1. Hf(MeCp)2Me(OMe) adsorbed on amorphous SiO2 with 4.1 Si-CH3 per nm², coverage 0.69 per nm², intact: r2SCAN+rVV10 (remark: one small patch, and a learned potential made the glass) deformation energy of the substrate 0.05 eV, energy cost of distorting the adsorbate from its free geometry to its adsorbed geometry 0.04 eV, interaction energy (E$_{int}$) of the distorted fragments, adsorbate and surface -0.81 eV, non-local dispersion part of the adsorption energy -0.53 eV
2. SF6 adsorbed on amorphous InGaZnO4 with 6.9 OH per nm², coverage 0.86 per nm², intact: r2SCAN+rVV10 (remark: one small patch, and a learned potential made the glass; the surface is metastable, as it has a lower form) deformation energy of the substrate 0.00 eV, energy cost of distorting the adsorbate from its free geometry to its adsorbed geometry 0.01 eV, interaction energy (E$_{int}$) of the distorted fragments, adsorbate and surface -0.42 eV, non-local dispersion part of the adsorption energy -0.27 eV
3. adsorbed InCl$_3$ on a fluorinated monoclinic HfO$_2$ ($\bar{1}$11) surface carrying 18.3 F atoms per nm², coverage 0.76 per nm², intact: r2SCAN+rVV10 (remark: partly dissociated, with a bond stretched by over 18%; the surface is metastable, as it has a lower form; a bond of the surface opens) deformation energy of the substrate 1.90 eV, energy cost of distorting the adsorbate from its free geometry to its adsorbed geometry 1.20 eV, interaction energy (E$_{int}$) of the distorted fragments, adsorbate and surface -4.33 eV, non-local dispersion part of the adsorption energy -0.47 eV, ZPE change on adsorption 0.03 eV, highest-frequency harmonic mode of the adsorbate 411 1/cm
4. SiMe3(OMe) adsorbed on Si(100)-(2×1), with one OH and one H on each dimer, and every OH on the same side of the row, coverage 0.85 per nm², intact: r2SCAN+rVV10 deformation energy of the substrate 0.23 eV, energy cost of distorting the adsorbate from its free geometry to its adsorbed geometry 0.04 eV, interaction energy (E$_{int}$) of the distorted fragments, adsorbate and surface -0.98 eV, non-local dispersion part of the adsorption energy -0.28 eV
5. MeSO3H adsorbed on bare Mo(110), coverage 0.89 per nm², intact: r2SCAN+rVV10 (remark: at best metastable, as a reacted form is lower in r2SCAN+rVV10) deformation energy of the substrate 0.12 eV, energy cost of distorting the adsorbate from its free geometry to its adsorbed geometry 0.27 eV, interaction energy (E$_{int}$) of the distorted fragments, adsorbate and surface -1.58 eV, non-local dispersion part of the adsorption energy -0.41 eV
6. NO on the Ti-ended clean TiN(111) slab, coverage 1.08 per nm², intact: r2SCAN+rVV10 (remark: the slab's magnetism is unchecked; the slab's magnetism is probably much exaggerated) deformation energy of the substrate 0.21 eV, energy cost of distorting the adsorbate from its free geometry to its adsorbed geometry 1.94 eV, interaction energy (E$_{int}$) of the distorted fragments, adsorbate and surface -7.62 eV, non-local dispersion part of the adsorption energy -0.17 eV, ZPE change on adsorption 0.05 eV, highest-frequency harmonic mode of the adsorbate 993 1/cm
7. BuOH adsorbed on amorphous Al2O3 with 7.2 OH per nm², coverage 0.90 per nm², intact: r2SCAN+rVV10 (remark: one small patch, and a learned potential made the glass; the surface is metastable, as it has a lower form) deformation energy of the substrate 0.38 eV, energy cost of distorting the adsorbate from its free geometry to its adsorbed geometry 0.06 eV, interaction energy (E$_{int}$) of the distorted fragments, adsorbate and surface -1.76 eV, non-local dispersion part of the adsorption energy -0.38 eV
8. SiH3(NMe2) adsorbed on amorphous Si2N2O with 1.7 NH2, 3.4 OH and 3.4 NH per nm², coverage 0.85 per nm², intact: r2SCAN+rVV10 (remark: one small patch, and a learned potential made the glass; the surface is metastable, as it has a lower form) deformation energy of the substrate 0.03 eV, energy cost of distorting the adsorbate from its free geometry to its adsorbed geometry 0.03 eV, interaction energy (E$_{int}$) of the distorted fragments, adsorbate and surface -0.65 eV, non-local dispersion part of the adsorption energy -0.32 eV
9. XeF$_2$/Ge(100)-(2×1)-H (one H bonded to each dimer atom), coverage 0.78 per nm², intact: r2SCAN+rVV10 (remark: at best metastable, as a reacted form is lower in r2SCAN+rVV10) deformation energy of the substrate 0.05 eV, energy cost of distorting the adsorbate from its free geometry to its adsorbed geometry 0.01 eV, interaction energy (E$_{int}$) of the distorted fragments, adsorbate and surface -0.34 eV, non-local dispersion part of the adsorption energy -0.25 eV, ZPE change on adsorption 0.01 eV, highest-frequency harmonic mode of the adsorbate 527 1/cm
10. atomic F adsorbed on bare Si0.5Ge0.5(100), with buckled dimers (p(2×2)), coverage 0.82 per nm²: r2SCAN+rVV10 (remark: one random arrangement of the alloy) deformation energy of the substrate 0.62 eV, interaction energy (E$_{int}$) of the distorted fragments, adsorbate and surface -6.11 eV, non-local dispersion part of the adsorption energy -0.04 eV, ZPE change on adsorption 0.06 eV, highest-frequency harmonic mode of the adsorbate 838 1/cm
11. N2 adsorbed on bare Co(0001), coverage 1.19 per nm², intact: r2SCAN+rVV10 deformation energy of the substrate 0.13 eV, energy cost of distorting the adsorbate from its free geometry to its adsorbed geometry 0.02 eV, interaction energy (E$_{int}$) of the distorted fragments, adsorbate and surface -0.74 eV, non-local dispersion part of the adsorption energy -0.14 eV, ZPE change on adsorption 0.05 eV, highest-frequency harmonic mode of the adsorbate 2203 1/cm
12. H2 adsorbed on fluorinated monoclinic ZrO2(-111), with 18.0 F per nm², coverage 0.75 per nm², intact: r2SCAN+rVV10 (remark: the surface is metastable, as it has a lower form) deformation energy of the substrate 0.01 eV, energy cost of distorting the adsorbate from its free geometry to its adsorbed geometry 0.00 eV, interaction energy (E$_{int}$) of the distorted fragments, adsorbate and surface -0.11 eV, non-local dispersion part of the adsorption energy -0.06 eV, ZPE change on adsorption 0.08 eV, highest-frequency harmonic mode of the adsorbate 4369 1/cm